AgHg2AlTe4 (I-42m), F on Te's site, in the growth that favours it most
functional: r2SCAN+rVV10 with HSE06 band edges
E_f(q = +1, E_F = E_VBM): 1.11 eV
E_f(q = -1, E_F = E_VBM): 2.21 eV
E_f(q = -2, E_F = E_VBM): 3.65 eV
E_f(q = -3, E_F = E_VBM): 4.82 eV

diamond cubic Si, substitutional P impurity (PSi), growth conditions giving the lowest defect formation energy
functional: r2SCAN with HSE06 band edges
remark: further charges may be stable
E_f(q = +1, E_F = E_VBM): -0.31 eV
E_f(q = 0, E_F = E_VBM): 0.81 eV

ferroelectric orthorhombic ZrO2, As interstitial (As_i), growth conditions giving the lowest defect formation energy
functional: r2SCAN with HSE06 band edges
remark: further charges may be stable
E_f(q = +5, E_F = E_VBM): -6.52 eV
E_f(q = +4, E_F = E_VBM): -3.59 eV
E_f(q = +1, E_F = E_VBM): 3.74 eV
E_f(q = 0, E_F = E_VBM): 7.74 eV
E_f(q = -1, E_F = E_VBM): 11.10 eV
E_f(q = -2, E_F = E_VBM): 14.98 eV

Cs2GeCl6 (Fm-3m), Ba on Cs's site, in the growth that favours it most
functional: r2SCAN+rVV10 with HSE06 band edges
remark: further charges may be stable
E_f(q = +1, E_F = E_VBM): -1.97 eV
E_f(q = -1, E_F = E_VBM): 3.98 eV

AgGeSiP3 (Cm), vacant Si site (VSi), growth conditions giving the lowest defect formation energy
functional: r2SCAN with HSE06 band edges
E_f(q = 0, E_F = E_VBM): 0.64 eV
E_f(q = -1, E_F = E_VBM): 0.68 eV
E_f(q = -2, E_F = E_VBM): 0.86 eV
E_f(q = -3, E_F = E_VBM): 1.70 eV

magnesium mercury sulfide MgHg3S4 (P-43m), S antisite on the Hg site (SHg), growth conditions giving the lowest defect formation energy
functional: r2SCAN+rVV10 with HSE06 band edges
E_f(q = +4, E_F = E_VBM): 0.73 eV
E_f(q = +3, E_F = E_VBM): 0.60 eV
E_f(q = +2, E_F = E_VBM): 0.69 eV
E_f(q = +1, E_F = E_VBM): 1.08 eV
E_f(q = 0, E_F = E_VBM): 1.78 eV
E_f(q = -1, E_F = E_VBM): 3.03 eV

Ag2Ga2TeSe3 (C2), F on Se's site, site 4c at 0.25 0.23 0.29, in the growth that favours it most
functional: r2SCAN+rVV10 with HSE06 band edges
E_f(q = +1, E_F = E_VBM): 0.82 eV
E_f(q = 0, E_F = E_VBM): 1.96 eV
E_f(q = -1, E_F = E_VBM): 2.59 eV

Ag2CdSiS4 (Pmn21), F on S's site, site 2a at 0 0.39 0.87, in the growth that favours it most
functional: r2SCAN with HSE06 band edges
E_f(q = +1, E_F = E_VBM): 0.04 eV
E_f(q = 0, E_F = E_VBM): 1.87 eV
E_f(q = -1, E_F = E_VBM): 3.18 eV